{"compound": "VSe", "space_group": "P63mc", "method": "PW91", "remark": "doubtful: it includes the strain energy of another functional's geometry", "ΔHf [eV/atom]": -0.2}
{"compound": "rhombohedral ZnGeN2", "space_group": "R3m, rhombohedral", "method": "SCAN", "remark": "doubtful: it includes the strain energy of another functional's geometry", "ΔHf [eV/atom]": -0.1}
{"compound": "Sb2PAs", "space_group": "R3m", "method": "SevenNet-l3i5 (machine-learned potential)", "ΔHf [eV/atom]": 0.3}
{"compound": "Ru2Ir", "space_group": "C2/c", "method": "TPSS", "remark": "doubtful: it includes the strain energy of another functional's geometry", "ΔHf [eV/atom]": 0.0}
{"compound": "Mg7S4Se3", "space_group": "R3m", "method": "PBEsol", "ΔHf [eV/atom]": -1.3}
{"compound": "rhombohedral Mg6ZnO7", "space_group": "R-3m, rhombohedral", "method": "r²SCAN+rVV10", "remark": "doubtful: it includes the strain energy of another functional's geometry", "ΔHf [eV/atom]": -2.8}
{"compound": "cubic Ba2ZrTiO6", "space_group": "Fm-3m, cubic", "method": "SevenNet-l3i5 (machine-learned potential)", "ΔHf [eV/atom]": -3.2}
{"compound": "TlGaPAs", "space_group": "I-4m2", "method": "r²SCAN+D3(BJ)", "remark": "doubtful: it includes the strain energy of another functional's geometry", "ΔHf [eV/atom]": -0.1}
{"compound": "SiC", "space_group": "Cm", "method": "PBE", "ΔHf [eV/atom]": 0.4, "expt.": "SiC (phase not stated): formation enthalpy = -65.3 kJ/mol (298 K, marked uncertain)"}
{"compound": "orthorhombic Na3MnTlIn", "space_group": "C2221, orthorhombic", "method": "PBE", "ΔHf [eV/atom]": 0.2}
{"compound": "CuScS2", "space_group": "Pmn21", "method": "AM05", "remark": "doubtful: it includes the strain energy of another functional's geometry", "ΔHf [eV/atom]": -1.0}
{"compound": "Nb2CS MAX phase", "space_group": "P63/mmc", "method": "rSCAN", "remark": "doubtful: it includes the strain energy of another functional's geometry", "ΔHf [eV/atom]": -1.0}
{"compound": "trigonal In2HfTaSi2", "space_group": "P-3m1, trigonal", "method": "PBE", "ΔHf [eV/atom]": 0.2}
{"compound": "rhombohedral Zr4WC5", "space_group": "R-3m, rhombohedral", "method": "PBEsol", "remark": "doubtful: it includes the strain energy of another functional's geometry", "ΔHf [eV/atom]": -0.8}
{"compound": "trigonal SnSSe", "space_group": "P3m1, trigonal", "method": "PET-MAD-S 1.6+D3(BJ) (machine-learned potential)", "ΔHf [eV/atom]": -0.5}
{"compound": "orthorhombic Mo3Ge2Si4", "space_group": "Fmm2, orthorhombic", "method": "PBEsol", "ΔHf [eV/atom]": -0.5}
{"compound": "orthorhombic SnV4Ge5", "space_group": "Imm2, orthorhombic", "method": "PET-OMat-S (machine-learned potential)", "ΔHf [eV/atom]": 0.1}
{"compound": "tetragonal Mn6Hg2CN", "space_group": "P4/mmm, tetragonal", "method": "revPBE", "remark": "doubtful: it includes the strain energy of another functional's geometry", "ΔHf [eV/atom]": -0.2}
{"compound": "trigonal ZnGe2HfO5", "space_group": "P3m1, trigonal", "method": "PBE", "remark": "doubtful: it includes the strain energy of another functional's geometry", "ΔHf [eV/atom]": -1.7}
{"compound": "Li2BiNbO6", "space_group": "P4/m", "method": "r2SCAN", "ΔHf [eV/atom]": -1.9}
{"compound": "rhombohedral Mn6MoO12", "space_group": "R-3, rhombohedral", "method": "PBE+U", "ΔHf [eV/atom]": -2.0}
{"compound": "trigonal ZnS", "space_group": "P3m1, trigonal", "method": "PET-MAD-S 1.6+D3(BJ) (machine-learned potential)", "ΔHf [eV/atom]": -0.7, "expt.": "ZnS (sphalerite, F-43m): formation enthalpy = -205.98 kJ/mol (298.15 K)"}
{"compound": "PdRu3Ge4", "space_group": "Pm", "method": "PBEsol", "ΔHf [eV/atom]": -0.3}
{"compound": "monoclinic W3MoS4Te4", "space_group": "Pm, monoclinic", "method": "PBEsol", "remark": "doubtful: it includes the strain energy of another functional's geometry", "ΔHf [eV/atom]": -0.4}
{"compound": "tetragonal WSiGe2", "space_group": "P-4m2, tetragonal", "method": "LDA", "ΔHf [eV/atom]": 0.9}
{"compound": "trigonal Nb6CN2", "space_group": "P312, trigonal", "method": "vdW-DF-cx", "remark": "doubtful: it includes the strain energy of another functional's geometry", "ΔHf [eV/atom]": -1.0}
{"compound": "rhombohedral Pb5P", "space_group": "R32, rhombohedral", "method": "SCAN", "remark": "doubtful: it includes the strain energy of another functional's geometry", "ΔHf [eV/atom]": 0.2}
{"compound": "monoclinic Ga6P2As3Sb", "space_group": "Cm, monoclinic", "method": "PBEsol", "ΔHf [eV/atom]": -0.3}
{"compound": "InScN2", "space_group": "P-4m2", "method": "PET-OMAD-S (machine-learned potential)", "ΔHf [eV/atom]": -0.9}
{"compound": "Sn3Ge3N8", "space_group": "R3", "method": "PET-OMat-S+D3(BJ) (machine-learned potential)", "ΔHf [eV/atom]": 0.1}
{"compound": "trigonal HfTiSe2Te2", "space_group": "P3m1, trigonal", "method": "rVV10", "ΔHf [eV/atom]": -0.9}
{"compound": "Na2SnHfO4", "space_group": "Cm", "method": "vdW-DF-cx", "ΔHf [eV/atom]": -2.1}